Within r2SCAN shifted to the HSE06 gap, AsBeCaH [R-3m, #166] is found to have an ordinary-ray index of refraction at a wavelength of 589 nm of 2.92 and a c-axis refractive index at 589 nm of 2.80.